DFT results

According to RPBE, Ar at the Cu(111)/β-Si3N4(0001) coincidence interface (solute coverage 1 atom per 0.50 nm², 9:1 coincidence cell, 0° rotation, Si3N4 strained -0.3% and -0.3%) (remark: the same calculation in r2SCAN missed its lab check; an idealized interface, with no sites tried inside the Si3N4; the conductor would break within itself first; the fracture surfaces are metastable) has a Rice-Wang change in work of separation per solute atom, solute on the Cu fracture surface (negative if embrittling) of -3.64 eV.
According to HSE06 (partly with r2SCAN force constants) + T-matrix and Boltzmann transport, the Ta interstitial (Ta(i)) in GaN (direction-averaged, q = +3, n_def = 1e20 cm⁻³, carrier-phonon scattering not included) (remark: the same calculation in r2SCAN missed its lab check on dopants that give free carriers; the defect's scattering is probably a little low; rough, as a distortion around the defect is nearly unstable) has a κ_lat at 300 K with boundary scattering (L = 20 nm) of 12.3 W/m·K, a κ_lat at 300 K with boundary scattering (L = 100 nm) of 21.0 W/m·K and a κ_lat at 300 K with boundary scattering (L = 1000 nm) of 30.1 W/m·K.
According to DFT (PBEsol), TiO2 in the rutile structure with Ga on 2 of the Ti sites and 1 O site left vacant in 8 formula units ((110) film with in-plane lattice fixed to SnO2, most favorable arrangement found, P1 symmetry, a ≤ b in the ideal rutile frame) (remark: not checked against measurements; for one orientation of the dopants; the film keeps a shear from its dopants' order) has an a-axis lattice constant of 4.550 Å, a lattice parameter b of 4.589 Å and a c of 3.212 Å.
At the DFT (r2SCAN) level, a Li-on-Si substitution (Li(Si)) in orthorhombic TiSi2 (space group #63) (lowest of the nonequivalent sites, elemental-reference or zero-vacancy-energy bounds for the rich limits, equilibrium with other compounds disregarded) (remark: not checked against measurements) shows a heat of solution of bulk lithium at the Ti-rich limit of -0.67 eV and a heat of solution of bulk lithium at the Si-rich limit of 0.03 eV.
According to DFT (r2SCAN), an Au-on-Ti substitution (Au(Ti)) in rutile TiO2 (total magnetic moment 0 μB for q = +1 and 1 μB for q = 0) (remark: one charge is never the lowest (negative U); depends on the cell's size; a lower state was found; from an extrapolated curve; such barriers missed their lab check, and real ones can be far lower) has a classical barrier to electron trapping by the defect in charge state +1, from configuration-coordinate curves of 0.02 eV.
At the harmonic transition-state theory on optB88-vdW//rev-vdW-DF2 level, the decomposition of surface-bound CH3C(CH2)NCHCHNC(CH3)CH3 to surface-bound CH3C(CH3)NCHCHN and CH3CCH2 on aluminum-terminated NiAl(100) (remark: the same calculation in rev-vdW-DF2 missed its lab check on barriers; the barrier may be too low, as DFT didn't follow the whole path) shows a log10 of the rate constant of the forward reaction in s⁻¹ at 200 °C of 6.5, a log10 of the rate constant of the forward reaction in s⁻¹ at 300 °C of 7.8, a log10 of the rate constant of the forward reaction in s⁻¹ at 400 °C of 8.7 and a log10 of the site-normalized backward rate constant in s⁻¹ at unit coverages, 300 °C of 6.0.
According to r2SCAN on HSE06 geometries, an Ag-on-Ti substitution (Ag(Ti)) in tetragonal SrTiO3 (charge -2, spin 1/2, about Ci symmetry, nucleus: O with 1 Ti at 1.84 Å, 1 Ag at 2.07 Å and 4 Sr at 2.61 to 2.94 Å, 2.07 Å from the atom with the most spin, mean of 2 alike) (remark: some of the distortion may be the host's own; in a test radical the isotropic part was over 25% off the all-electron value) has a ¹⁷O Fermi contact term of -76.2 MHz and an A_dip(¹⁷O) (A∥ = A_iso + 2A_dip) of -20.1 MHz.
According to hybrid DFT (HSE06), an O vacancy near the interface of Al2O3 on As-terminated In0.5Ga0.5As(001) (3.6 Å into the amorphous Al2O3 from interface 2, the lower As-terminated (001) face of In0.5Ga0.5As against Al2O3, at a site bonded to 3 Al) (remark: one site in one model; a metastable level; includes a wider rearrangement of the stack; not converged with the cell's size; this method missed its lab check) has a trap energy ET − EV for the +1/0 transition, with respect to the In0.5Ga0.5As valence band of 0.22 eV, a conduction band minimum of In0.5Ga0.5As minus the (+1/0) charge transition level of 0.30 eV, a (+1/0) charge transition level above the a-Al2O3 VBM of 3.94 eV and an E_CBM(a-Al2O3) − ε(+1/0) of 1.50 eV.
At the DFT (r2SCAN) level, boron trapped by the titanium vacancy in tetragonal TiAlN2 (space group #141) (B neighboring 3 N, after a single Al hop from its own site to one normally held by Ti) shows a minimum B-N distance of 1.50 Å and a B–vacancy distance (vacancy on the nearest ideal Al site) of 0.94 Å.
At the hybrid DFT (HSE06) level, a Cr-on-La substitution (Cr(La)) in A-La2O3 (charge -1, spin 2, about C1 symmetry, nucleus: O with 1 Cr at 2.11 Å and 5 La at 2.67 to 2.97 Å, 2.11 Å from the atom with the most spin) shows a spin-up minus spin-down p occupation in the atom's PAW sphere of -0.006 electrons.
According to LAK on r2SCAN geometries, an O atom (bonded to 2 In, 1 Ga and 1 Zn; 3.97 Å from the defect) at an O vacancy holding two H (charge +2; as one H on metal and a hydroxyl; the missing O was bonded to 2 In and 1 Ga; nearest metals In at 2.0 Å, In at 2.1 Å, Ga at 2.8 Å, Ga at 3.0 Å and Ga at 3.4 Å) in amorphous In-Ga-Zn oxide (In:Ga:Zn = 3:2:1) (remark: such values missed their lab check; a learned potential made the glass) has a nuclear quadrupole coupling constant C_Q of ¹⁷O of -2.75 MHz.
According to rev-vdW-DF2, Rh(cod)Cp adsorbed on Rh(211) precovered with 7.3 CO per nm² (1.78 nm² cell, cod: 1,5-cyclooctadiene) has a Bader charge on the adsorbate (net) of 0.67 e, an adsorption-induced work function change of -1.32 eV and a highest unscaled harmonic adsorbate frequency ω_max of 3127 cm^-1.
At the r2SCAN+rVV10 level, the reaction Sn-O + HCl → Sn-Cl + H-O of one molecule with one Sn-O bond in amorphous SnO2 network (single site chosen for a low-energy product: bond length 1.97 Å, Sn under attack with 5 O neighbors, departing O with 2 Sn neighbors and a bond angle of 142°) (remark: a learned potential made the glass; other bonds change too; the molecule falls apart with no barrier; the attacked bond doesn't fully break) shows a ΔE_ZPE for the reaction (starting from the free gas and the empty glass) of 0.17 eV.
At the rev-vdW-DF2 level, a single Fe adatom on monolayer 1T-ZrS2 (remark: the same calculation in r2SCAN+rVV10 missed its lab check on barriers) shows a hopping barrier along the easiest diffusion direction of 1.303 eV.
At the PBEsol ΔSCF on r2SCAN geometries level, a defect pair of a C-on-N substitution and a C-on-N substitution (C(N)–C(N)) in AlN (charge 0, atom: C with 4 Al at 1.93 to 2.00 Å, part of the defect) (remark: such values missed their lab check; less sure, as charge may have moved towards the hole) shows a C 1s XPS chemical shift vs. C on the N site (q = -1) of 2.07 eV.
At the DFT (r2SCAN) level, vacancy-mediated Mn diffusion in cubic OsAl (space group #221) (Al-site substitutional–vacancy pair, vacancy also on the Al site) (remark: this method missed its lab check) shows an extrinsic diffusion activation energy (fixed vacancy concentration) of 5.03 eV.